Relaxed structures from a DFT study of an adatom of Au on free-standing monolayer WSe2 (2H) under 4% biaxial tension

They can include metastable forms and reference structures, such as a clean host or a free molecule. Learned potentials proposed many of the starting structures, and made any amorphous part.

A slab (AuSe72W36, charge -1), relaxed in r2SCAN+rVV10:
109
Lattice="20.5869 0 0 -10.2934 17.8287 0 0 0 19" pbc="T T F"
Se 0.014 1.973 6.829
Se 3.418 1.972 6.829
Se 6.864 1.975 6.81
Se 10.294 1.976 6.813
Se 13.725 1.976 6.813
Se 17.156 1.975 6.81
Se 1.716 4.935 6.835
Se 12.009 4.949 6.81
Se -1.711 4.955 6.81
Se 5.143 4.955 6.81
Se 8.576 4.951 6.81
Se 15.442 4.951 6.81
Se -3.427 7.926 6.813
Se 0.004 7.919 6.823
Se 3.428 7.919 6.823
Se 6.859 7.926 6.813
Se 10.292 7.924 6.81
Se 13.727 7.924 6.81
Se -5.142 10.897 6.813
Se -1.712 10.896 6.819
Se 1.716 10.894 6.823
Se 5.145 10.896 6.82
Se 8.574 10.897 6.813
Se 12.009 10.897 6.81
Se -6.856 13.868 6.809
Se -3.433 13.872 6.822
Se 0 13.867 6.823
Se 3.432 13.867 6.823
Se 6.865 13.872 6.822
Se 10.289 13.869 6.81
Se -5.161 16.846 6.836
Se -1.721 16.837 6.822
Se 1.716 16.835 6.819
Se 5.153 16.837 6.823
Se 8.593 16.846 6.835
Se -8.577 16.854 6.829
W 6.86 0.004 8.443
W 13.726 -0.002 8.438
W 17.16 0.004 8.443
W -1.716 2.972 8.414
W 5.148 2.971 8.413
W 8.579 2.969 8.429
W 12.01 2.969 8.432
W 15.44 2.969 8.429
W -3.429 5.944 8.429
W -0.002 5.937 8.443
W 3.434 5.937 8.443
W 6.861 5.944 8.429
W 10.294 5.942 8.428
W 13.725 5.942 8.428
W -5.144 8.915 8.432
W -1.714 8.914 8.438
W 1.716 8.913 8.443
W 5.146 8.914 8.438
W 8.576 8.915 8.432
W 12.01 8.914 8.428
W -6.86 11.886 8.429
W -3.43 11.887 8.438
W 0.001 11.885 8.442
W 3.431 11.886 8.442
W 6.862 11.886 8.438
W 10.292 11.885 8.429
W -8.577 14.856 8.413
W -5.152 14.857 8.443
W -1.716 14.857 8.442
W 1.716 14.856 8.442
W 5.148 14.857 8.443
W 8.584 14.858 8.443
W 0 17.827 8.438
W 0.013 0.006 8.471
W 3.418 0.007 8.472
W 1.716 2.956 8.472
Se 8.578 4.952 10.047
Se 12.009 4.953 10.049
Se 15.441 4.952 10.047
Se 10.295 7.923 10.049
Se 13.724 7.923 10.049
Se 12.009 10.895 10.047
Se 0.01 1.975 10.108
Se 3.421 1.975 10.109
Se 6.856 1.989 10.054
Se 10.292 1.982 10.054
Se 13.726 1.982 10.054
Se 17.162 1.989 10.054
Se -1.719 4.943 10.054
Se 5.151 4.942 10.054
Se 1.716 4.952 10.076
Se -3.432 7.921 10.054
Se -0.001 7.92 10.06
Se 3.433 7.92 10.06
Se 6.864 7.921 10.054
Se -5.148 10.895 10.053
Se -1.717 10.894 10.059
Se 1.716 10.894 10.062
Se 5.149 10.894 10.059
Se 8.581 10.895 10.054
Se -6.872 13.867 10.054
Se -3.434 13.867 10.06
Se 0 13.866 10.062
Se 3.432 13.867 10.062
Se 6.866 13.866 10.06
Se 10.305 13.868 10.053
Se -8.577 16.849 10.109
Se -5.146 16.837 10.075
Se -1.717 16.841 10.06
Se 1.716 16.839 10.059
Se 5.149 16.841 10.06
Se 8.578 16.838 10.076
Au 1.72 0.983 12.191

A slab (AuSe72W36, charge -1), relaxed in r2SCAN+rVV10:
109
Lattice="20.5869 0 0 -10.2934 17.8287 0 0 0 19" pbc="T T F"
Se 0.001 1.974 6.786
Se 3.43 1.978 6.807
Se 6.866 1.978 6.806
Se 10.293 1.978 6.811
Se 13.721 1.98 6.802
Se 17.158 1.98 6.802
Se 1.717 4.949 6.801
Se -1.715 4.952 6.799
Se 5.15 4.953 6.804
Se 8.579 4.951 6.813
Se 12.009 4.953 6.812
Se 15.439 4.956 6.801
Se -3.431 7.927 6.809
Se 0 7.927 6.806
Se 3.431 7.924 6.808
Se 6.862 7.924 6.811
Se 10.294 7.924 6.814
Se 13.726 7.926 6.812
Se -5.146 10.897 6.813
Se -1.716 10.897 6.813
Se 1.715 10.896 6.811
Se 5.147 10.896 6.809
Se 8.577 10.893 6.806
Se 12.012 10.894 6.809
Se -6.864 13.868 6.809
Se -3.431 13.867 6.813
Se -0.001 13.866 6.813
Se 3.43 13.866 6.808
Se 6.865 13.868 6.804
Se 10.294 13.869 6.809
Se -8.582 16.84 6.791
Se -5.149 16.838 6.808
Se -1.716 16.836 6.813
Se 1.715 16.836 6.809
Se 5.149 16.838 6.802
Se 8.585 16.84 6.788
W 0 0.001 8.417
W 6.862 0.001 8.429
W 13.726 0.002 8.423
W -1.699 2.968 8.412
W 1.699 2.966 8.416
W 5.153 2.974 8.419
W 8.577 2.968 8.431
W 12.011 2.969 8.428
W 15.435 2.975 8.414
W -3.432 5.942 8.422
W 0.001 5.942 8.419
W 3.434 5.941 8.424
W 6.861 5.942 8.43
W 10.294 5.942 8.433
W 13.728 5.943 8.429
W -5.144 8.916 8.432
W -1.714 8.914 8.429
W 1.716 8.913 8.428
W 5.145 8.915 8.43
W 8.577 8.916 8.431
W 12.011 8.917 8.432
W -6.864 11.886 8.431
W -3.431 11.887 8.434
W 0.001 11.886 8.433
W 3.432 11.887 8.429
W 6.865 11.885 8.426
W 10.293 11.88 8.422
W -8.574 14.874 8.421
W -5.148 14.857 8.429
W -1.716 14.856 8.433
W 1.717 14.856 8.43
W 5.148 14.858 8.422
W 8.575 14.874 8.419
W -6.875 17.817 8.421
W 0.001 17.826 8.431
W 6.875 17.818 8.415
Se 3.423 1.978 10.038
Se 6.857 1.982 10.048
Se 10.295 1.98 10.05
Se 13.732 1.981 10.044
Se 17.164 1.978 10.034
Se -1.711 4.946 10.039
Se 1.712 4.946 10.041
Se 5.144 4.947 10.046
Se 15.444 4.947 10.043
Se 12.012 4.95 10.049
Se -3.428 7.919 10.048
Se 0.001 7.918 10.046
Se 3.43 7.92 10.047
Se 6.861 7.923 10.05
Se 1.718 10.894 10.05
Se 5.149 10.898 10.048
Se 8.58 10.899 10.048
Se -6.867 13.873 10.049
Se 3.436 13.869 10.048
Se 6.866 13.873 10.044
Se 10.292 13.876 10.041
Se -5.155 16.839 10.048
Se 1.721 16.838 10.048
Se 5.156 16.839 10.041
Se -0.001 1.963 10.07
Se 8.577 4.951 10.05
Se 10.294 7.925 10.051
Se 13.726 7.923 10.05
Se -5.148 10.897 10.052
Se -1.715 10.893 10.052
Se 12.005 10.899 10.05
Se -3.434 13.869 10.053
Se 0.002 13.867 10.052
Se -8.596 16.849 10.074
Se -1.718 16.838 10.052
Se 8.594 16.85 10.07
Au 0.015 0.023 12.214

A slab (AuSe72W36, charge -1), relaxed in HSE06:
109
Lattice="20.5122 0 0 -10.2561 17.7641 0 0 0 19" pbc="T T F"
Se 0.015 1.965 6.769
Se 3.404 1.965 6.769
Se 6.837 1.969 6.753
Se 10.256 1.97 6.756
Se 13.675 1.97 6.755
Se 17.094 1.97 6.753
Se -1.705 4.936 6.752
Se 1.71 4.918 6.775
Se 5.124 4.936 6.753
Se 8.546 4.934 6.753
Se 11.966 4.932 6.754
Se 15.385 4.934 6.753
Se -3.416 7.897 6.755
Se 0.003 7.89 6.763
Se 3.416 7.89 6.763
Se 6.835 7.897 6.755
Se 10.255 7.896 6.754
Se 13.677 7.896 6.754
Se -5.125 10.858 6.756
Se -1.707 10.857 6.761
Se 1.709 10.855 6.763
Se 5.126 10.857 6.76
Se 8.544 10.857 6.755
Se 11.966 10.857 6.753
Se -6.834 13.819 6.753
Se -3.421 13.821 6.763
Se -0.001 13.817 6.763
Se 3.42 13.817 6.763
Se 6.84 13.821 6.763
Se 10.253 13.819 6.753
Se -8.547 16.795 6.768
Se -5.142 16.785 6.775
Se -1.714 16.777 6.763
Se 1.709 16.775 6.76
Se 5.133 16.777 6.763
Se 8.561 16.785 6.774
W 0.012 0.007 8.407
W 3.405 0.008 8.408
W 6.835 0.005 8.38
W 10.256 -0.001 8.376
W 13.675 -0.001 8.375
W 17.096 0.004 8.379
W 1.71 2.946 8.408
W -1.706 2.959 8.354
W 5.125 2.959 8.354
W 8.547 2.959 8.369
W 11.965 2.959 8.371
W 15.384 2.959 8.369
W -3.418 5.922 8.369
W -0.003 5.917 8.379
W 3.421 5.917 8.379
W 6.837 5.922 8.369
W 10.256 5.921 8.369
W 13.675 5.921 8.369
W -5.126 8.883 8.371
W -1.708 8.882 8.376
W 1.71 8.881 8.379
W 5.127 8.882 8.375
W 8.545 8.883 8.371
W 11.966 8.882 8.369
W -6.836 11.843 8.369
W -3.418 11.844 8.376
W 0.001 11.843 8.379
W 3.419 11.843 8.379
W 6.837 11.843 8.375
W 10.255 11.843 8.369
W -8.546 14.808 8.354
W -5.133 14.803 8.38
W -1.71 14.804 8.38
W 1.71 14.803 8.379
W 5.129 14.804 8.379
W 8.552 14.804 8.379
Se 0.015 1.965 10.042
Se 3.403 1.965 10.044
Se 6.829 1.982 9.989
Se 10.254 1.975 9.989
Se 13.677 1.975 9.989
Se 17.101 1.981 9.989
Se -1.712 4.924 9.989
Se 1.709 4.937 10.006
Se 5.131 4.924 9.989
Se 8.546 4.934 9.984
Se 11.966 4.935 9.986
Se 15.385 4.934 9.984
Se -3.419 7.893 9.989
Se -0.001 7.892 9.994
Se 3.42 7.892 9.994
Se 6.838 7.893 9.989
Se 10.257 7.895 9.986
Se 13.675 7.895 9.986
Se -5.13 10.857 9.989
Se -1.71 10.855 9.993
Se 1.71 10.855 9.995
Se 5.129 10.855 9.992
Se 8.549 10.857 9.989
Se 11.966 10.857 9.984
Se -6.848 13.82 9.989
Se -3.422 13.817 9.994
Se 0 13.817 9.995
Se 3.419 13.817 9.995
Se 6.841 13.817 9.994
Se 10.267 13.819 9.989
Se -8.547 16.795 10.043
Se -5.126 16.776 10.006
Se -1.711 16.78 9.994
Se 1.71 16.778 9.993
Se 5.13 16.78 9.994
Se 8.545 16.776 10.007
Au 1.718 0.987 12.248

A slab (AuSe72W36, charge -1), relaxed in HSE06:
109
Lattice="20.5122 0 0 -10.2561 17.7641 0 0 0 19" pbc="T T F"
Se 0 1.965 6.718
Se 3.412 1.971 6.731
Se 6.837 1.972 6.719
Se 10.256 1.972 6.721
Se 13.675 1.972 6.719
Se 17.1 1.97 6.731
Se -1.708 4.926 6.726
Se 1.708 4.926 6.726
Se 5.126 4.935 6.719
Se 8.546 4.934 6.721
Se 11.966 4.934 6.721
Se 15.386 4.934 6.719
Se -3.417 7.893 6.723
Se 0 7.892 6.723
Se 3.417 7.893 6.723
Se 6.835 7.896 6.721
Se 10.256 7.896 6.721
Se 13.677 7.896 6.721
Se -5.129 10.858 6.722
Se -1.709 10.856 6.723
Se 1.71 10.856 6.723
Se 5.129 10.858 6.723
Se 8.545 10.857 6.719
Se 11.966 10.857 6.718
Se -6.844 13.822 6.725
Se -3.421 13.818 6.722
Se 0 13.817 6.723
Se 3.421 13.818 6.723
Se 6.844 13.823 6.726
Se 10.256 13.824 6.73
Se -8.555 16.782 6.717
Se -5.137 16.78 6.725
Se -1.712 16.777 6.723
Se 1.712 16.777 6.723
Se 5.136 16.78 6.726
Se 8.554 16.782 6.718
W 0 0 8.348
W 6.836 0.003 8.338
W 13.677 0.003 8.339
W -1.694 2.952 8.342
W 1.694 2.952 8.342
W 5.133 2.964 8.333
W 8.545 2.959 8.336
W 11.967 2.959 8.337
W 15.378 2.964 8.334
W 0 5.92 8.34
W 3.42 5.919 8.339
W 6.835 5.921 8.336
W 10.256 5.921 8.336
W 13.677 5.921 8.336
W 17.092 5.919 8.339
W -5.126 8.883 8.338
W -1.708 8.881 8.339
W 1.709 8.881 8.339
W 5.126 8.883 8.338
W 8.546 8.884 8.336
W 11.966 8.884 8.336
W -3.419 11.844 8.338
W 0 11.843 8.339
W 3.419 11.844 8.339
W 6.841 11.843 8.339
W 10.256 11.837 8.333
W 13.672 11.843 8.338
W -8.546 14.821 8.34
W -5.129 14.804 8.338
W -1.711 14.803 8.338
W 1.711 14.803 8.339
W 5.129 14.804 8.34
W 8.547 14.821 8.342
W -6.853 17.755 8.341
W 0 17.762 8.338
W 6.852 17.755 8.342
Se 0 1.949 9.999
Se 3.416 1.972 9.957
Se 6.835 1.975 9.954
Se 10.256 1.973 9.953
Se 13.677 1.975 9.955
Se 17.096 1.973 9.957
Se -1.706 4.929 9.958
Se 1.706 4.929 9.958
Se 5.128 4.932 9.955
Se 8.546 4.934 9.951
Se 11.966 4.934 9.951
Se 15.384 4.932 9.955
Se -3.418 7.893 9.954
Se 0 7.893 9.956
Se 3.418 7.893 9.955
Se 6.837 7.896 9.953
Se 10.256 7.896 9.951
Se 13.675 7.895 9.952
Se -5.129 10.858 9.954
Se -1.71 10.856 9.954
Se 1.71 10.856 9.955
Se 5.129 10.858 9.955
Se 8.55 10.857 9.954
Se 11.963 10.857 9.954
Se -6.84 13.822 9.956
Se -3.421 13.818 9.955
Se 0 13.817 9.954
Se 3.42 13.818 9.956
Se 6.841 13.822 9.958
Se 10.257 13.819 9.956
Se -8.568 16.79 9.997
Se -5.134 16.777 9.957
Se -1.712 16.777 9.954
Se 1.711 16.777 9.955
Se 5.134 16.777 9.958
Se 8.569 16.79 9.998
Au 0.014 0.009 12.283

A slab (AuSe72W36, charge -2, net moment 3 μB), relaxed in r2SCAN+rVV10:
109
Lattice="20.5869 0 0 -10.2934 17.8287 0 0 0 19" pbc="T T F"
Se 0.001 1.98 6.7
Se 3.44 1.98 6.677
Se 6.865 1.979 6.68
Se 10.294 1.98 6.679
Se 13.723 1.98 6.68
Se 17.149 1.98 6.677
Se -1.718 4.959 6.676
Se 1.719 4.959 6.677
Se 5.148 4.952 6.682
Se 8.578 4.952 6.679
Se 12.009 4.952 6.679
Se 15.44 4.952 6.681
Se -3.431 7.926 6.68
Se 0 7.923 6.682
Se 3.432 7.926 6.68
Se 6.863 7.924 6.68
Se 10.294 7.923 6.679
Se 13.725 7.924 6.679
Se -5.146 10.895 6.68
Se -1.715 10.896 6.68
Se 1.716 10.895 6.68
Se 5.147 10.895 6.68
Se 8.578 10.894 6.68
Se 12.009 10.894 6.68
Se -6.86 13.864 6.681
Se -3.43 13.866 6.68
Se 0.001 13.866 6.68
Se 3.431 13.866 6.68
Se 6.861 13.864 6.681
Se 10.294 13.865 6.683
Se -8.573 16.83 6.677
Se -5.147 16.838 6.683
Se -1.714 16.837 6.68
Se 1.716 16.837 6.68
Se 5.148 16.838 6.683
Se 8.574 16.831 6.677
W 3.43 0 8.298
W 6.865 -0.001 8.296
W 10.294 -0.001 8.295
W 13.724 -0.001 8.295
W 17.158 0.001 8.297
W 1.744 2.986 8.293
W 5.151 2.969 8.296
W 8.58 2.971 8.295
W 12.009 2.971 8.294
W 15.438 2.969 8.295
W 18.845 2.987 8.293
W -3.43 5.946 8.295
W 0 5.94 8.297
W 3.431 5.946 8.296
W 6.864 5.943 8.295
W 10.294 5.942 8.294
W 13.724 5.943 8.294
W -5.147 8.915 8.295
W -1.716 8.915 8.295
W 1.717 8.915 8.296
W 5.148 8.914 8.295
W 8.578 8.913 8.295
W 12.009 8.913 8.294
W -6.862 11.884 8.296
W -3.431 11.885 8.295
W 0.001 11.886 8.295
W 3.431 11.885 8.295
W 6.863 11.884 8.296
W 10.294 11.883 8.296
W -8.574 14.854 8.297
W -5.145 14.855 8.296
W -1.715 14.857 8.295
W 1.716 14.857 8.295
W 5.146 14.855 8.296
W 8.575 14.855 8.297
W 10.294 17.796 8.293
Se 0 1.98 9.854
Se 3.439 1.98 9.916
Se 6.866 1.98 9.911
Se 10.294 1.98 9.91
Se 13.723 1.98 9.911
Se 17.149 1.981 9.915
Se -1.719 4.958 9.915
Se 1.719 4.958 9.916
Se 5.149 4.953 9.91
Se 8.579 4.952 9.91
Se 12.009 4.952 9.91
Se 15.439 4.953 9.909
Se -3.432 7.926 9.911
Se 0 7.924 9.91
Se 3.432 7.926 9.911
Se 6.863 7.923 9.91
Se 10.294 7.923 9.91
Se 13.724 7.923 9.91
Se -5.146 10.895 9.91
Se -1.715 10.896 9.911
Se 1.716 10.896 9.911
Se 5.147 10.895 9.911
Se 8.578 10.894 9.911
Se 12.009 10.893 9.911
Se -6.859 13.864 9.912
Se -3.43 13.866 9.911
Se 0.001 13.866 9.91
Se 3.431 13.866 9.911
Se 6.86 13.864 9.912
Se 10.294 13.864 9.91
Se -8.573 16.831 9.916
Se -5.146 16.837 9.91
Se -1.714 16.837 9.911
Se 1.716 16.837 9.91
Se 5.147 16.838 9.91
Se 8.575 16.831 9.916
Au -0.005 1.987 12.324

A slab (AuSe72W36, charge +1), relaxed in HSE06:
109
Lattice="20.5122 0 0 -10.2561 17.7641 0 0 0 19" pbc="T T F"
Se 0.019 1.984 6.753
Se 3.431 1.972 6.761
Se 6.847 1.972 6.752
Se 10.262 1.972 6.752
Se 13.678 1.972 6.761
Se 17.09 1.984 6.753
Se -1.702 4.929 6.76
Se 1.721 4.936 6.753
Se 5.138 4.931 6.752
Se 8.554 4.93 6.753
Se 11.97 4.931 6.752
Se 15.388 4.936 6.753
Se -3.411 7.892 6.751
Se 0.008 7.891 6.752
Se 3.427 7.89 6.753
Se 6.846 7.888 6.752
Se 10.263 7.888 6.752
Se 13.682 7.891 6.753
Se 5.132 10.845 6.753
Se 8.554 10.846 6.761
Se 11.976 10.845 6.753
Se -5.12 10.851 6.751
Se -1.702 10.851 6.752
Se 1.717 10.851 6.752
Se -6.831 13.813 6.76
Se -3.41 13.812 6.751
Se 0.007 13.812 6.751
Se 3.427 13.812 6.76
Se 6.838 13.795 6.753
Se 10.27 13.795 6.753
Se -8.521 16.776 6.753
Se -5.113 16.773 6.753
Se -1.702 16.773 6.753
Se 1.709 16.773 6.753
Se 5.117 16.775 6.753
Se 8.554 16.773 6.808
W 0.065 0.029 8.38
W 6.848 -0.002 8.371
W 10.261 -0.002 8.371
W 17.044 0.028 8.38
W -1.702 2.952 8.378
W 1.72 2.969 8.377
W 5.142 2.96 8.373
W 8.554 2.956 8.371
W 11.967 2.96 8.373
W 15.389 2.969 8.377
W -3.415 5.921 8.372
W 0.012 5.921 8.372
W 3.43 5.918 8.371
W 6.845 5.917 8.371
W 10.264 5.917 8.371
W 13.679 5.918 8.371
W -5.12 8.878 8.37
W -1.702 8.877 8.37
W 1.716 8.878 8.37
W 5.137 8.874 8.371
W 8.554 8.87 8.373
W 11.972 8.874 8.371
W -6.829 11.833 8.372
W -3.412 11.839 8.37
W 0.008 11.839 8.37
W 3.425 11.833 8.372
W 6.835 11.829 8.377
W 10.273 11.829 8.377
W 8.554 14.733 8.38
W -8.543 14.801 8.378
W -5.115 14.801 8.372
W -1.702 14.798 8.37
W 1.711 14.801 8.372
W 5.139 14.801 8.378
W -6.817 17.756 8.377
W 3.414 17.756 8.377
Se 8.555 16.773 9.869
Se 0.022 1.992 9.998
Se 3.436 1.975 9.99
Se 6.849 1.971 9.991
Se 10.26 1.971 9.991
Se 13.673 1.975 9.99
Se 17.087 1.992 9.998
Se -1.702 4.937 9.988
Se 1.723 4.943 9.993
Se 5.139 4.932 9.991
Se 8.554 4.93 9.988
Se 11.97 4.933 9.991
Se 15.386 4.943 9.993
Se -3.411 7.894 9.989
Se 0.008 7.894 9.989
Se 3.426 7.891 9.989
Se 6.845 7.887 9.991
Se 10.264 7.887 9.991
Se 13.683 7.891 9.988
Se -5.118 10.85 9.989
Se 1.714 10.85 9.989
Se 5.127 10.84 9.993
Se 8.554 10.841 9.99
Se 11.981 10.84 9.993
Se -1.702 10.851 9.986
Se -6.824 13.809 9.987
Se -3.408 13.81 9.989
Se 0.005 13.81 9.989
Se 3.421 13.809 9.988
Se 6.832 13.789 9.998
Se 10.276 13.789 9.998
Se -8.513 16.773 9.998
Se -5.106 16.771 9.993
Se -1.702 16.773 9.988
Se 1.703 16.771 9.993
Se 5.109 16.774 9.998
Au 8.554 16.776 12.249

A slab (AuSe72W36, charge +1), relaxed in HSE06:
109
Lattice="20.5122 0 0 -10.2561 17.7641 0 0 0 19" pbc="T T F"
Se 0.023 1.98 6.94
Se 3.427 1.982 6.937
Se 6.84 1.976 6.932
Se 10.254 1.976 6.932
Se 13.668 1.981 6.936
Se 17.071 1.979 6.938
Se -1.709 4.949 6.918
Se 1.722 4.935 6.935
Se 5.132 4.936 6.935
Se 8.547 4.937 6.932
Se 11.962 4.936 6.935
Se 15.373 4.935 6.935
Se -3.421 7.896 6.927
Se 0.003 7.896 6.928
Se 3.423 7.896 6.93
Se 6.839 7.895 6.931
Se 10.255 7.895 6.931
Se 13.671 7.896 6.929
Se -5.129 10.855 6.926
Se -1.709 10.856 6.924
Se 1.711 10.855 6.926
Se 5.129 10.854 6.929
Se 8.547 10.853 6.93
Se 11.965 10.854 6.929
Se -6.836 13.814 6.927
Se -3.418 13.817 6.925
Se 0 13.817 6.926
Se 3.418 13.814 6.928
Se 6.839 13.81 6.932
Se 10.254 13.81 6.932
Se -8.537 16.77 6.925
Se -5.127 16.78 6.931
Se -1.709 16.779 6.929
Se 1.709 16.779 6.931
Se 5.12 16.771 6.926
Se 8.546 16.757 6.925
W 6.84 0.002 8.549
W 10.254 0.001 8.549
W -1.711 2.977 8.527
W -3.418 5.922 8.547
W 0 5.922 8.547
W -5.13 8.883 8.546
W -1.709 8.884 8.543
W 1.712 8.883 8.546
W 5.13 8.882 8.548
W 8.547 8.882 8.55
W 11.964 8.882 8.548
W -6.838 11.841 8.545
W -3.418 11.842 8.543
W 0 11.842 8.543
W 3.419 11.841 8.546
W 6.837 11.838 8.549
W 10.257 11.838 8.549
W -8.543 14.801 8.548
W -5.127 14.802 8.545
W -1.709 14.804 8.544
W 1.709 14.802 8.545
W 5.126 14.801 8.548
W 6.835 17.748 8.539
W 10.259 17.745 8.538
W 3.419 0.001 8.551
W 13.675 0.001 8.551
W 1.737 2.976 8.566
W 5.136 2.962 8.555
W 8.547 2.963 8.551
W 11.959 2.963 8.554
W 15.359 2.974 8.565
W 3.424 5.928 8.553
W 6.84 5.923 8.552
W 10.254 5.923 8.551
W 13.67 5.927 8.553
W 8.546 14.789 8.556
Se -0.023 1.958 10.132
Se 17.115 1.959 10.137
Se 3.439 1.971 10.174
Se 6.845 1.972 10.17
Se 10.25 1.972 10.17
Se 13.656 1.971 10.173
Se -1.71 4.941 10.159
Se 5.134 4.939 10.172
Se 8.547 4.936 10.17
Se 11.96 4.939 10.171
Se 1.716 4.954 10.171
Se 15.379 4.953 10.17
Se -3.419 7.9 10.162
Se 0 7.9 10.162
Se 3.421 7.903 10.168
Se 6.839 7.897 10.169
Se 10.256 7.897 10.168
Se 13.673 7.903 10.167
Se -5.126 10.857 10.162
Se -1.709 10.857 10.161
Se 1.708 10.857 10.163
Se 5.126 10.854 10.166
Se 8.547 10.852 10.168
Se 11.968 10.854 10.166
Se -6.833 13.812 10.164
Se -3.417 13.815 10.162
Se -0.001 13.815 10.162
Se 3.415 13.813 10.164
Se 6.83 13.807 10.167
Se 10.264 13.807 10.166
Se -8.541 16.768 10.164
Se -5.124 16.774 10.165
Se -1.709 16.775 10.165
Se 1.706 16.774 10.165
Se 5.123 16.769 10.164
Se 8.547 16.783 10.156
Au 18.83 1.362 12.082

A slab (AuSe72W36, net moment 1 μB), relaxed in HSE06:
109
Lattice="20.5122 0 0 -10.2561 17.7641 0 0 0 19" pbc="T T F"
Se 0 1.973 6.803
Se 3.418 1.973 6.804
Se 6.838 1.973 6.795
Se 10.256 1.972 6.792
Se 13.675 1.972 6.792
Se 17.093 1.973 6.795
Se -1.709 4.935 6.794
Se 1.709 4.932 6.8
Se 5.128 4.935 6.795
Se 8.546 4.934 6.792
Se 11.966 4.934 6.79
Se 15.385 4.934 6.792
Se -3.418 7.896 6.792
Se 0.001 7.893 6.796
Se 3.418 7.893 6.796
Se 6.836 7.896 6.792
Se 10.255 7.895 6.79
Se 13.675 7.896 6.79
Se -5.127 10.857 6.792
Se -1.709 10.856 6.794
Se 1.709 10.855 6.794
Se 5.127 10.856 6.794
Se 8.545 10.856 6.792
Se 11.965 10.856 6.792
Se -6.837 13.817 6.795
Se -3.42 13.818 6.796
Se 0 13.817 6.795
Se 3.419 13.817 6.795
Se 6.839 13.818 6.796
Se 10.255 13.816 6.795
Se -8.547 16.777 6.804
Se -5.13 16.778 6.8
Se -1.711 16.778 6.796
Se 1.71 16.776 6.794
Se 5.13 16.777 6.796
Se 8.549 16.778 6.8
W 0 0 8.422
W 3.419 -0.001 8.422
W 6.837 0.001 8.415
W 10.257 0 8.411
W 13.675 0 8.411
W 17.095 0.001 8.415
W 1.709 2.961 8.422
W 5.134 2.964 8.411
W 8.549 2.96 8.41
W 11.966 2.961 8.408
W 15.383 2.961 8.41
W 18.797 2.964 8.41
W -3.42 5.923 8.409
W 0 5.92 8.415
W 3.419 5.919 8.415
W 6.838 5.923 8.41
W 10.257 5.921 8.407
W 13.675 5.922 8.407
W -5.128 8.882 8.408
W -1.71 8.882 8.411
W 1.709 8.882 8.412
W 5.128 8.882 8.411
W 8.546 8.882 8.408
W 11.965 8.882 8.407
W -6.837 11.841 8.41
W -3.419 11.843 8.411
W 0 11.843 8.411
W 3.418 11.843 8.411
W 6.837 11.842 8.411
W 10.255 11.841 8.41
W -5.129 14.803 8.415
W -1.709 14.803 8.412
W 1.709 14.803 8.411
W 5.128 14.803 8.413
W 8.548 14.804 8.415
W 11.965 14.797 8.411
Se 0.008 1.969 10.041
Se 3.409 1.968 10.04
Se 6.841 1.976 10.03
Se 10.258 1.974 10.027
Se 13.674 1.975 10.027
Se 17.09 1.976 10.03
Se -1.713 4.937 10.03
Se 1.709 4.938 10.035
Se 5.132 4.936 10.03
Se 8.549 4.935 10.025
Se 11.966 4.935 10.024
Se 15.382 4.936 10.025
Se -3.42 7.896 10.026
Se -0.001 7.896 10.029
Se 3.419 7.896 10.029
Se 6.839 7.896 10.027
Se 10.256 7.895 10.024
Se 13.674 7.895 10.024
Se -5.128 10.854 10.027
Se -1.71 10.856 10.028
Se 1.709 10.856 10.029
Se 5.128 10.855 10.028
Se 8.546 10.854 10.027
Se 11.965 10.853 10.025
Se -6.838 13.812 10.03
Se -3.418 13.815 10.029
Se 0 13.816 10.029
Se 3.418 13.816 10.029
Se 6.837 13.815 10.03
Se 10.256 13.812 10.03
Se -8.546 16.787 10.041
Se -5.125 16.775 10.036
Se -1.708 16.777 10.029
Se 1.71 16.777 10.028
Se 5.127 16.777 10.03
Se 8.544 16.776 10.036
Au 1.737 0.991 12.21
